First-principles data

- ScGa2AlN4 (Pmm2), +3% uniaxial strain along [100]: N12 V/N 11.7 Å3/atom
- Cd3Zn3S5Se (P3m1), on the lattice of Mg3Zn3S5Se: HSE computed minimum vertical band gap 2.488 eV
- rock-salt TiC, +2% strain along [111], no Poisson relaxation: LDA (remark: without LO-TO splitting) highest Γ-point phonon frequency 548 cm^-1
- rhombohedral Ca-Pt-Ni compound Ca₂PtNi₃ (R3̄m): GGA-PBEsol computed band gap 0.00 eV